crystal, symmetry, system, method, remark, result
TiAlN2, No. 141, "sulfur trapped by the aluminum vacancy, S with 2 NN N, one host atom moved: Ti_Ti → Ti_Al", r²SCAN, -, QTAIM atomic charge q(S) -0.14 e; S Bader volume 13.5 Å3
the reaction IrH(CO)4* → Ir(CO)4* + H* on Ir(111) precovered with 5.8 NH per nm², -, 1.03 nm² cell, harmonic transition-state theory on rev-vdW-DF2, "this method missed its lab check on clean surfaces' barriers; the layer rearranges into a higher form than its reference, and a lower one may exist; may be too fast, as any rise to the separated fragments isn't counted", "log10 of the reactive uptake coefficient at 300 °C, excluding site blocking by the layer 0.0"
"amorphous mixed oxide of indium, gallium and zinc in the atomic proportions 4:1:1", -, "In atom (bonded to 5 O at 2.07 to 2.21 Å), non-defective cell, melt-quench realization 5", LAK on r2SCAN geometries, "such values missed their lab check, which had only other elements; a learned potential made the glass", ¹¹⁵In nuclear quadrupole coupling constant (C_Q) 234 MHz
amorphous Ga-Zn-O with Ga:Zn = 1:5, -, "Zn atom (bonded to 4 O; 3.84 Å from the defect) at an O vacancy with one H 2.1 Å away (charge -1; as H on metal; the missing O was bonded to 1 Ga and 2 Zn; the metals nearest to the vacant site are Ga at 1.4 Å, Zn at 1.7 Å, Zn at 1.7 Å, Zn at 2.9 Å and Ga at 3.2 Å)", r²SCAN, "such values missed their lab check; a learned potential made the glass; metals trap two of the electrons, and in HSE06 such forms are almost never as stable as charge +1; the sign means little, as η is near 1", ⁶⁷Zn NQCC (C_Q) 26.6 MHz; EFG tensor asymmetry 0.93
bare C54-TiSi2(001), -, "surface Ti atom (bonded to 8 Si, and to O of the adsorbate; 0.1 Å above the adsorbate-free surface's top heavy atom; one of 2 alike) beside intact adsorbed Si(OEt)4, coverage 0.64 per nm²", r2SCAN+rVV10, "the thin slab distorts; the surface is metastable, as it has a lower form", minimum Ti–Si bond length 2.60 angstrom; maximum bond distance r_max(Ti–Si) 2.90 angstrom; r(Ti_surf–O_ads) 2.03 angstrom
Al-vacancy defect near the interface between Al2O3 and Al0.25Ga0.75N(0001), -, "interface 1: Ga-polar Al0.25Ga0.75N(0001) against Al2O3, site 6.0 Å into Al0.25Ga0.75N with 4 N neighbours", HISS, one site in one model; a metastable level in HSE06; a broken-symmetry spin state; the same calculation in HSE06 missed its lab check, "E(+1/0) − EV, with EV of Al0.25Ga0.75N 1.64 eV"
(001)-oriented monoclinic HfO2 on amorphous SiO2, -, "Y on Hf's site (charge -1; 0.9 Å into the monoclinic HfO2 from the interface; nearest its centre are Y at 0.0 Å, O at 2.1 Å and O at 2.2 Å) in a stack", PBEsol on HSE06 geometries, atoms' shifts narrowly missed their lab check; one small model of the interface, "initial-state O 1s BE with the defect minus that without it, for one atom 3.0 Å from the defect center -0.47 eV; initial-state Si 2p BE with the defect minus that without it, for one atom 3.1 Å from the defect center -0.45 eV; initial-state O 1s BE with the defect minus that without it, for one atom 3.2 Å from the defect center -0.12 eV; initial-state Hf 4f BE with the defect minus that without it, for one atom 3.4 Å from the defect center -0.41 eV; initial-state O 1s BE with the defect minus that without it, for one atom 3.5 Å from the defect center -0.17 eV; initial-state Si 2p BE with the defect minus that without it, for one atom 3.5 Å from the defect center -0.57 eV"
B1 MgO, -, "Sc–Sc defect pair (ScMg–ScMg), minimum-energy configuration at every charge state", r²SCAN, the supercell may bias an open shell's anisotropy; not checked against measurements, "lowest principal value of the elastic dipole tensor for q = +1, EF = E_VBM (positive = expansive) 8.3 eV; P2 (principal elastic dipole components ordered P1 ≤ P2 ≤ P3, positive = expansive), q = +1, EF = E_VBM 9.5 eV; largest elastic dipole eigenvalue at charge +1, Fermi energy at the valence-band maximum (positive if the lattice expands) 13.1 eV"
monoclinic Ga2O3, -, "Ti–O defect pair (Ti_{Ga}–O_{i}), charge 0, spin 1/2, on the Ga site with 6 O at a mean 2.00 Å, about C1 symmetry, nucleus: Ga with 5 O at 1.85 to 2.01 Å, 2.01 Å from the atom with the most spin", PBEsol on HSE06 geometries, this charge is never the stable one; the isotropic part lacks core polarization, ⁶⁹Ga isotropic hyperfine coupling -67.8 MHz; Ga-69 dipolar hyperfine constant A_dip (A∥ = A_iso + 2A_dip) -1.51 MHz
"2H-CdSe (P6₃mc) with In substituting for 2.78% of the Cd, 4.9×10²⁰ cm⁻³", -, "neutral dopants in a periodic supercell, lattice constants fixed at the undoped r2SCAN+rVV10 values, without SOC", r²SCAN, not checked against measurements, height of the Fermi level above the conduction band bottom for rigid-band doping of the pure crystal to the same free-electron density 1.096 eV; rigid-band density of states at the Fermi level of the undoped host at the same electron concentration 1.1e+21 per eV per cm³
amorphous In-Zn-O with In:Zn = 5:1, -, "In atom (bonded to 5 O at 2.07 to 2.30 Å), non-defective cell, melt-quench realization 7", r2SCAN with semicore states, "such values missed their lab check, which had only other elements; a learned potential made the glass", ¹¹⁵In nuclear quadrupole coupling constant (C_Q) -287 MHz
t-Hf0.5Zr0.5O2:Ho (P42/nmc) with 12.5% Ho on the cation sublattice and 3.12% charge-compensating V_O on the O sublattice, -, "no applied stress, one SQS realization with cell contents Hf14Zr14Ho4O62", r2SCAN+rVV10, -, density ρ 8.380 g/cc; effective polar optical phonon frequency 240 cm⁻¹
"amorphous mixed oxide of indium, gallium and zinc in the atomic proportions 2:3:1", -, "O atom (neighbours Zn at 1.97 Å (which has 4 O), Zn at 2.05 Å (6 O), In at 2.08 Å (6 O), In at 2.09 Å (5 O)), quenched structure 1, no defects, broadening of 1 eV, energy axis shifted so the ZnO peak matches experiment", r2SCAN with a full core hole, such values missed their lab check; a learned potential made the glass, "oxygen K-edge XAS onset (0.25 Mb cross-section threshold) 531.96 eV; O K-edge XAS intensity-weighted average energy (IWAE, 528–548 eV) 538.69 eV; E_peak (O K-edge XAS, peak 1 of 3) 536.4 eV; O K-edge NEXAFS peak energy (2nd peak out of 3) 539.0 eV; O K-edge XANES peak position (peak 3 of 3) 546.5 eV"
HfZrO4, No. 7, "La–N defect pair (LaHf–NO), polar orthorhombic phase, Hf and Zr in alternate (001) planes, charge +1, spin 1/2, on the O site with 2 Hf and 2 Zr at a mean 2.19 Å, about C1 symmetry, nucleus: N with 1 O at 1.36 Å, 1 Hf at 2.15 Å, 1 Zr at 2.15 Å and 1 La at 2.64 Å, part of the defect and with the most spin", HSE06, this charge is never the stable one, isotropic part of the nitrogen-14 hyperfine tensor 24.2 MHz; ¹⁴N anisotropic hyperfine constant b (A∥ = a + 2b) 35.4 MHz; ¹⁴N nuclear quadrupole coupling constant -6.23 MHz; asymmetry parameter of the electric-field-gradient (EFG) tensor 0.69; local spin population from Voronoi analysis 0.667 electrons; s-orbital spin population in the atom's PAW sphere 0.017 electrons
oxygen vacancy with incorporated nitrogen near the interface between amorphous HfO2 and the amorphous Al2O3 beneath it, -, "0.1 Å deep in a-Al2O3, measured from interface 1", r²SCAN, one site in one model; the defect moves or rebonds away from this site; a lower structure may be missing; includes a wider rearrangement of the stack; not checked against measurements, "binding energy Eb referenced to an isolated N atom, positive for a bound state, with the defect charge unchanged at +2 1.64 eV; Eb(N) at EF = midgap of a-HfO2 (vs. free N atom, Eb > 0 means bound) 3.75 eV"
gas-phase dissociative ionization e⁻ + Ru(NH2)(hfac)(CO)2 → Ru(NH2)(CO)2⁺ + hfac + 2 e⁻, -, hfac: hexafluoroacetylacetonato, ωB97M-V//ωB97X-D3(BJ), not checked against measurements; a ground state's spin is unsure, thermodynamic threshold (T = 0 K) 11.43 eV
gaseous MoMe6, -, name: hexamethylmolybdenum, ωB97M-V//ωB97X-D3(BJ), "not checked against measurements; unsure, as CCSD(T) disagrees", first adiabatic ionization energy (cation fragmented but still loosely held together) 5.35 eV
In adsorbed on free-standing monolayer 1T-ZrS2, -, -, dielectric-dependent range-separated hybrid r2SCAN, depends on the cell's size; such values missed their lab check, acceptor ionization energy (0/-) 2.54 eV; charge-state transition level (0/-) under the CBM 0.31 eV; (0/-1) charge transition level relative to the vacuum level -4.96 eV
pristine rutile SnO2(110), -, "etch step *OH + *OH → *O + H2O(g) (H2O forming from OH and a neighbouring OH; once the site has reacted with 2 HF), simulation cell of 1.29 nm²", HSE06-D3(BJ)//r2SCAN+rVV10, not checked against measurements; other bonds change too; sensitive to the slab's thickness; the initial surface may have a lower form, "reaction energy (to the separated products, at the best site found) 2.20 eV"
"(2×1) Ge(100) with Cl on every dimer atom, one each, after 4.7 nm⁻² of the Cl is displaced by F", -, surface area of 1.28 nm² per cell, HSE06//r2SCAN+rVV10, r2SCAN+rVV10 missed its lab check on level shifts, "vacuum level shift relative to the unmodified surface, referenced to the electrostatic potential deep in the slab 0.59 eV"
α-cristobalite SiO2(101) with 4.9 single silanols per nm², -, "band of the bend of OH bonded to Si and Zr (mixed with the Si-O stretch of OH bonded to Si; one mode per cell) at the reacting site before the step Zr-O-H* + Hf(NMe2)4 → Zr-O-Hf(NMe2)3* + HNMe2 (earlier: ZrCl4 binds at O-H and loses Cl as HCl, then H2O replaces the grafted group's Cl with OH, releasing HCl (three times)), 1.6 nm² cell", rev-vdW-DF2, not checked against measurements, infrared intensity per cell for polarization perpendicular to the surface 2.0 km/mol
surface obtained by adding 1.2 Cl atoms per nm² to bare Al(111), -, "recoil ejection of Cl from the surface, outermost Cl coordinated to 1 Al of the surface, one run after a 4.799 eV kick straight out along the normal, lateral cell area 0.83 nm², 0 K", r2SCAN molecular dynamics, the fragment may still share charge with the slab where its flight was stopped, instantaneous Ek of Cl in the surface-normal direction at 104.15 fs 1.15 eV
"aqueous Si(OH)2F-OSi(OH)3 + H3PO4 reaction (Si–O cleavage, SiO2 cluster model)", -, "3 additional explicit H₂O, etchant at 1 mol L⁻¹, associative reaction path", ωB97M-V/SMD//B3LYP-D4, this method missed its lab check, electronic energy of the post-reaction complex with respect to the separated reactants -41.8 kJ/mol
FSG (SiOF) with 7 at.% F (modeled as Si36F8O68), -, "reaction Si-O + H2S → Si-SH + H-O of one molecule with one Si-O bond, for one 1.63 Å Si–O bond selected for low product energy, attacked Si coordinated by 4 O, leaving O by 2 Si, Si–O–Si angle 128°", r2SCAN+rVV10, the glass is a bond-switching model, calculated Γ-point band gap of the cell before the molecule is introduced 6.39 eV; calculated Eg(Γ) of the cell in the reactant complex 4.63 eV; calculated zone-center band gap of the transition-state supercell 4.28 eV; calculated Eg(Γ) of the product cell 5.00 eV
interstitial N at the metastable form of the coincidence interface of tetragonal MoSi2(110) with O-terminated α-quartz SiO2(0001), -, "one solute atom per 1.59 nm², matched at 9:7 surface cells, rotated by 19°, SiO2 strained by 4.4% and 4%", RPBE, "the same calculation in r2SCAN missed its lab check; an idealized interface, with no sites tried inside the SiO2; the partner has distorted; the clean interface may be only metastable; the fracture surfaces are metastable; the conductor would break within itself first; the bare oxygen-rich face may have a lower form", "Rice-Wang embrittlement energy per solute atom, signed negative for embrittlers and positive for cohesion enhancers, solute ending up on the MoSi2 fracture surface 0.55 eV"
amorphous In-Ga-O with In:Ga = 1:2, -, "O atom (bonded to 2 In and 2 Ga; to 1 In and 2 Ga without the defect; 3.98 Å from the defect) at an O vacancy with two H 3.5 and 4.1 Å away (charge 0; as two H on metals; the missing O was bonded to 1 In and 2 Ga; the metals nearest to the vacant site are Ga at 2.0 Å, In at 2.0 Å, Ga at 2.3 Å, In at 3.0 Å and In at 3.5 Å)", LAK on r2SCAN geometries, such values missed their lab check; a learned potential made the glass, electric quadrupole coupling constant C_Q of the O-17 nucleus 3.01 MHz
zinc-blende GaAs, F-43m, "B on Ga's site next to a vacancy of As, net spin 0 μB at charge +1 and 1 μB at charge 0, in a metastable form at charge 0", DD-r2SCAN + one-dimensional multiphonon theory with HSE06 coupling, "other routes probably dominate; such values missed their lab check badly, and real capture can be far faster", "electron capture cross-section σn at 300 K via direct multiphonon emission, defect charge q = +1 before capture 1.8e-16 cm²"
TaN(001)/a-SiO2/TaN(001) stack with 4.0 excess O nm⁻² and an interstitial H, -, "at a depth of 3.2 Å into the electrode from interface 1, 8.0×10¹³ cm⁻²", HSE06, one site in one model, charge state of the H atom by Bader charge partitioning -0.51 e
tetragonal P42/nmc ZrO2 (100) film sandwiched between Ni(001) electrodes under short-circuit conditions, -, "8-cation-layer film on the polar-phase lattice, indexed pseudocubically, 4-fold axis in the plane parallel to the polar phase's long axis, fcc Ni coherently strained to the film, sharp interfaces, monodomain", PBEsol on r2SCAN+rVV10 geometries, the same calculation in HSE06 missed its lab check, mean electron SBH of the two contacts 0.88 eV; hole barrier height averaged over both interfaces 3.17 eV
gas-phase ligand exchange Ti(N(CH3)2)2Cl2 + SiH2Cl2 → Ti(N(CH3)2)Cl3 + SiH2ClN(CH3)2, -, -, r2SCAN-D4//ωB97X-D3(BJ), not checked against measurements; a lower saddle may exist, singlet TS enthalpy at 298 K with respect to the isolated reactants (step 1 of 2) 14.8 kJ/mol
tantalum substituted for aluminum at the coincidence interface of RuAl(110) and oxygen-terminated alpha-quartz SiO2(0001), -, "A = 1.26 nm² per solute, coincidence lattice of 10:6 surface meshes, azimuthal rotation 0°, SiO2 strained by 1.1% and -1%", PBEsol, "the same calculation in r2SCAN missed its lab check; an idealized interface, with no sites tried inside the SiO2; the partner has distorted; the interface was relaxed in a higher electronic state; the conductor would break within itself first; the fracture surfaces are metastable; the bare oxygen-rich face may have a lower form", "Rice-Wang embrittlement energy per solute atom, signed negative for embrittlers and positive for cohesion enhancers, solute ending up on the RuAl fracture surface 0.08 eV"
zircon (ZrSiO4), -, Au-on-Zr substitution (AuZr), r2SCAN with HSE06 band edges, "spin-orbit coupling matters here, and is left out; less sure for a partly filled d or f shell; a charge may not be stable; the carriers may be the host's own; the host's gap may be too narrow", charge-state transition level (3+/+) referenced to the VBM 0.23 eV; charge-state transition level (3+/+) under the CBM 6.22 eV